Task: estimate the PBEsol result for vanadium-site Ni (Ni<sub>V</sub>) in V<sub>2</sub>N<sub>3</sub> (space group P-3m1, no. 164) (1 in 14).
Answer: electronic DOS in a window of about ±0.4 eV centered on the Fermi energy 0.438 states/eV per atom

Task: estimate the LAK result for a neutral S vacancy in Zr2CS MAX phase (space group P63/mmc) (32-atom cell) (remark: doubtful).
Answer: electronic DOS in a window of about ±0.4 eV centered on the Fermi energy 0.249 states/eV per atom

Task: estimate the PBEsol result for a neutral vacancy on the Ce sublattice in CeCo2Si2 (space group I4/mmm) (periodic cell with 25 atoms).
Answer: electronic DOS in a window of about ±0.4 eV centered on the Fermi energy 1.218 states/eV per atom

Q: What does GFN1-xTB (tight binding) give for NbMoS<sub>2</sub>Se<sub>2</sub> (space group P-6m2, no. 187) (remark: doubtful: it relaxed to a cell whose proportions differ from the given one's by over 8%)?
A: The electronic DOS in a window of about ±0.4 eV centered on the Fermi energy is 0.665 states/eV per atom.

Q: What does GFN1-xTB (tight binding) give for CGe<sub>4</sub>Si<sub>7</sub> (space group Cm, no. 8)?
A: The electronic DOS in a window of about ±0.4 eV centered on the Fermi energy is 0.140 states/eV per atom.

Q: What does PBEsol give for C-site S (S<sub>C</sub>) in TiTaCN (space group R3m, no. 160) (1 in 7)?
A: The electronic DOS in a window of about ±0.4 eV centered on the Fermi energy is 0.382 states/eV per atom.

Task: estimate the GFN1-xTB (tight binding) result for S-site Bi (Bi<sub>S</sub>) in TiPtS<sub>2</sub>Se<sub>2</sub> (space group P-3m1, no. 164) (1 in 8) (remark: doubtful: it relaxed to a cell whose proportions differ from the given one's by over 8%).
Answer: electronic DOS in a window of about ±0.4 eV centered on the Fermi energy 0.979 states/eV per atom

Task: estimate the r²SCAN result for a neutral Au antisite on the Pt site (Au<sub>Pt</sub>) in PtAu (space group R-3m, no. 166) (32-atom cell).
Answer: electronic DOS in a window of about ±0.4 eV centered on the Fermi energy 0.551 states/eV per atom

Task: estimate the PBEsol result for InGaSn<sub>4</sub>P<sub>2</sub> (space group P-6m2, no. 187).
Answer: electronic DOS in a window of about ±0.4 eV centered on the Fermi energy 0.433 states/eV per atom

Q: What does vdW-DF2 give for Ni-site Au (Au<sub>Ni</sub>) in NiSi<sub>2</sub> (nickel disilicide) (space group Fm-3m, no. 225) (1 in 8)?
A: The electronic DOS in a window of about ±0.4 eV centered on the Fermi energy is 0.300 states/eV per atom.

Task: estimate the PBEsol result for a neutral Te vacancy (V<sub>Te</sub>) in α-manganese telluride (space group P6<sub>3</sub>/mmc, no. 194) (36-atom cell).
Answer: electronic DOS in a window of about ±0.4 eV centered on the Fermi energy 0.334 states/eV per atom, spin polarization near the Fermi level -0.32 %, net spin magnetic moment per cell 0.272 μ_B and largest local magnetic moment (spin contribution) 4.116 μ_B

Task: estimate the LDA result for O-site N (N<sub>O</sub>) (site 2 of 4) in CdSn<sub>5</sub>O<sub>6</sub> (space group Pmm2, no. 25) (8.33% N).
Answer: electronic DOS in a window of about ±0.4 eV centered on the Fermi energy 0.122 states/eV per atom